At the HSE06+BSE level, Mg2HfO4 (C2/m) shows an E_B of the lowest-lying direct exciton of 0.553 eV, a lowest dipole-allowed exciton energy of 5.001 eV and a n_BSE(589 nm) of 1.874.
At the DFT (LDA) level, Na2MgHgF6 (R3) (-0.5% uniaxial strain along [1-100]) shows a mean atomic volume of 13 Å^3/atom.
At the rVV10 level, CaAgSI (R-3m) shows an effective mass of electrons of 0.32 m₀.
According to r²SCAN+D3(BJ), Bi2Se3 (P-3m1) has a ΔH_f of -0.4 eV per atom. In experiments on Bi2Se3 (R-3m), the formation enthalpy is -33.9 kcal/mol (298 K, free-energy function of solid estimated, Knudsen effusion).
According to HSE06+D3(BJ), TeOBr2 (Pca2_1) (remark: doubtful: it relaxed to a cell whose proportions differ from the given one's by over 8%) has a mean atomic volume of 25 Å^3/atom.
According to DFT (r2SCAN), In2Ga3NAs4 (R3m) (+3% biaxial strain in the (0001) plane, other dimensions held) (remark: without LO-TO splitting) has a highest Γ-point phonon frequency of 570 1/cm.
At the DFT-PBEsol level, Y4N2Br5Cl (Cm) shows a mean atomic volume of 25 Å^3/atom.
According to OFR2, CoIrPt8 (P4/m) has a magnetic moment of 0.3 Bohr magnetons per atom.
According to DFT (r2SCAN), ScAlB4 (P6/mmm) (1 + 1 superlattice) has a ΔH_f of -0.5 eV per atom.
At the HSE12s level, Sc6TaVO2 (Fm-3m) shows a mean atomic volume of 18 Å^3/atom.
According to SevenNet-0 (machine-learned potential), Sr4CdAg3In4 (Pm) has an isotropic shear modulus μ (Hill approximation) of 12.33 GPa, a Hill-averaged Young's modulus of 33.05 GPa, a maximum phonon frequency at Γ (simulation cell) of 111.9 1/cm, a mixing enthalpy with respect to Imm2 SrAgIn and Imm2 SrCdIn of -3.866 meV atom⁻¹, a Poisson's ratio from the Hill-averaged bulk and shear moduli of 0.340 and a longitudinal sound speed in the polycrystalline material of 2.910 km/s.
According to HSE03, HfRuIrAl (F-43m) has a theoretical band gap of 0.5 eV.